DFT results

TaAlSi, (0001) slab, about 11 Å thick, with Ge for the outermost Al; DFT-PBEsol; WF: 4.18 eV
ZrOHBr (space group #160); r2SCAN+D3(BJ); directionally averaged hole effective mass (harmonic mean): 1.854 m_e
α-NiMoO4, tantalum incorporated on the molybdenum sublattice (site 1 of 2), 1 in 4; r2SCAN+rVV10; total spin magnetic moment of the cell: 7 Bohr magnetons; largest single-site spin moment (m_max): 1.637 Bohr magnetons
NaH3ZnO3 (space group #106); DFT (r2SCAN); atomic volume: 9.5 Å^3/atom